First-principles data

reaction Cu(Me-amd)* → Cu* + Me-amd* on Al/Cu-terminated θ-CuAl2(101), Me-amd: N,N'-dimethylacetamidinate
functional: optB88-vdW//rev-vdW-DF2
remark: this method puts whole depositions too far uphill
energy of reaction with all species adsorbed separately: 0.07 eV

reconstructed clean m-HfO2(001) surface, recoil ejection of O from the surface, T = 0 K, cell area A = 1.06 nm², E_recoil = 12.32 eV, outward and ⊥ surface, O bound to 3 substrate Hf atoms, height −1.59 Å relative to the topmost atom, single trajectory
functional: r2SCAN molecular dynamics
magnetic moment from the spin density inside the O's atomic spheres at a simulation time of 42.37 fs: 1.16 μB
magnetic moment from the spin density inside the O's atomic spheres at a simulation time of 53.25 fs: 1.29 μB
magnetic moment from the spin density inside the O's atomic spheres at a simulation time of 67.79 fs: 1.36 μB
magnetic moment from the spin density inside the O's atomic spheres at a simulation time of 83.99 fs: 1.37 μB